DFT results

Within DFT-r2SCAN, V$_2$GaAl$_5$ (space group P4/mmm) is found to have a root-mean-square Fermi velocity of 2.42 10⁵ m/s.
Mn$_2$AuZn (space group Fm$\bar{3}$m) was studied in DFT-r2SCAN, where its root-mean-square Fermi velocity equals 6.07 10⁵ m/s.